DFT results

* Fe$_{3}$Co$_{4}$Ge (P4/mmm, #123), pressure: 4 GPa: r2SCAN+rVV10 magnetization M 1.96 μB/atom
* Cr$_{2}$FeIr$_{9}$ (P$\bar{3}$m1, #164): PBEsol+SOC magnetization M 0.41 μB/atom
* Cu$_{4}$MnSe$_{4}$ (I$\bar{4}$2m, #121): HSE06 hybrid DFT magnetization M 0.34 μB/atom
* MoTlOCl$_{4}$ (C2, #5), under biaxial strain of +1.5% in the (100) plane: r2SCAN+rVV10 magnetization M 0.14 μB/atom